| compound | symmetry | case | method | calculated E_gap [eV] | experimental value |
|---|---|---|---|---|---|
| In₂CdSe₂Te₂ | C2, No. 5 | +1.5% [100] uniaxial strain | HSE06 | 1.33 | - |
| cadmium mercury telluride (Cd₃HgTe₄) | Cm, No. 8 | - | HSE06@PBE | 1.01 | Cd0.75Hg0.25Te (alloy, F-43m): optical gap = 1.03 eV (film, electrodeposited, annealed at 300 C, optical absorption) |
| lutetium yttrium oxide (LuYO₃) | P3m1, No. 156 | (0001) in-plane biaxial strain of +2% | PBEsol | 4.17 | - |
| barium strontium zirconium oxide (BaSrZr₂O₆) | P4/mmm, No. 123 | (110) in-plane biaxial strain of -1.6% | HSE06@PBE | 4.99 | - |